Calculations on cubic TiSe₃O₈ [Ia3̄] with r²SCAN+rVV10 yield a volumetric mass density of 4.36 g/cc, an energy relative to the most stable decomposition products of 68 meV atom⁻¹ and a cohesive energy (E_coh) of 4.36 eV/atom.
Calculations on triclinic CaCo₅O₁₀ [P1̄] with r²SCAN+U yield a volumetric mass density of 4.42 g/cc and an energy relative to the most stable decomposition products of 68 meV atom⁻¹.
With r²SCAN+U, we obtain for monoclinic TiTaVO₆ [Pc] a volumetric mass density of 6.45 g/cc and an energy relative to the most stable decomposition products of 26 meV atom⁻¹.
Calculations on In2AlAsSe3 [P2221] with r²SCAN+rVV10 yield a volumetric mass density of 4.93 g/cc, an energy relative to the most stable decomposition products of 22 meV atom⁻¹ and a cohesive energy (E_coh) of 3.57 eV/atom.
Calculations on gamma-CoV₂O₆ with r²SCAN+U yield a volumetric mass density of 4.28 g/cc and an energy relative to the most stable decomposition products of -2 meV atom⁻¹.
With r²SCAN, we obtain for half-Heusler ScPtSn a volumetric mass density of 9.18 g/cc, an energy relative to the most stable decomposition products of -125 meV atom⁻¹, a cohesive energy (E_coh) of 5.43 eV/atom and a DOS at the Fermi level of 0.87 per eV per atom.
With r²SCAN, we obtain for monoclinic Be₂VBO₆ [C2] a volumetric mass density of 3.32 g/cc, an energy relative to the most stable decomposition products of 163 meV atom⁻¹ and a cohesive energy (E_coh) of 6.09 eV/atom.
Calculations on cubic WRu₂Zn [Fm3̄m] with HSE06 yield a volumetric mass density of 13.47 g/cc and an energy relative to the most stable decomposition products of -143 meV atom⁻¹.
With r²SCAN, we obtain for orthorhombic Sc₂HfSe₄ [Cmmm] a volumetric mass density of 6.16 g/cc, an energy relative to the most stable decomposition products of 20 meV atom⁻¹, a cohesive energy (E_coh) of 5.27 eV/atom and a DOS at the Fermi level of 0.47 per eV per atom.
With r²SCAN, we obtain for Ca3Ta2Nb4O12 [Pmc21] a volumetric mass density of 6.55 g/cc, an energy relative to the most stable decomposition products of 112 meV atom⁻¹, a cohesive energy (E_coh) of 6.73 eV/atom and a DOS at the Fermi level of 0.24 per eV per atom.
With r²SCAN, we obtain for tetragonal FePt₂Zn [P4/mmm] a volumetric mass density of 15.12 g/cc, a cohesive energy (E_coh) of 4.86 eV/atom and a DOS at the Fermi level of 0.392 per eV per atom.
Calculations on rhombohedral Bi₄CuSnIr₇Se₁₁ [R3] with r²SCAN+rVV10 yield a volumetric mass density of 11.18 g/cc, an energy relative to the most stable decomposition products of 29 meV atom⁻¹ and a cohesive energy (E_coh) of 4.54 eV/atom.
Calculations on orthorhombic SrO₂ [Cmce] with rev-vdW-DF2 yield a volumetric mass density of 4.54 g/cc and an energy relative to the most stable decomposition products of 22 meV atom⁻¹. When SrO2 (tetragonal, I4/mmm) is measured, the density is 4.78 g/cm³ (298 K).
With r²SCAN, we obtain for MgZn2O3 [P3m1] a volumetric mass density of 4.76 g/cc, an energy relative to the most stable decomposition products of 38 meV atom⁻¹ and a cohesive energy (E_coh) of 4.24 eV/atom.
With r²SCAN, we obtain for PdSiO2 [P63/mmc] a volumetric mass density of 5.16 g/cc, an energy relative to the most stable decomposition products of 546 meV atom⁻¹, a cohesive energy (E_coh) of 5.33 eV/atom and a DOS at the Fermi level of 0.40 per eV per atom.
Calculations on cubic MgNiO₂ [Fd3̄m] with r²SCAN+U yield a volumetric mass density of 5.18 g/cc and an energy relative to the most stable decomposition products of 17 meV atom⁻¹.